Compound; Symmetry; Method; Crystal density [g/cm^3]; E_compound − E_competing phases [meV per atom]; Energy of cohesion [eV per atom]; Density of states at the Fermi energy [per eV per atom]
V6AsP; F4132; r²SCAN; 6.79; 10; 4.91; 0.41
LaHfCoSi; Amm2; r²SCAN; 8.00; 116; 5.44; 0.62